DFT results

aluminum (Al) (space group Fm-3m), sheared along [11-2] on the (111) plane with hydrostatic pressure held at 8 GPa, remaining stresses relaxed, stress and strain referenced to the hydrostatically compressed crystal / r2SCAN (remark: past the first instability in r2SCAN) / lowest Christoffel eigenvalue ρv² over all propagation directions at 17.5% shear strain: 4.5 GPa